Computed values

Si3N4 (space group P63/m), at 20 GPa, started as P63/m
functional: PBE
relative enthalpy ΔH vs. the I-43d polymorph: 2.12 meV/atom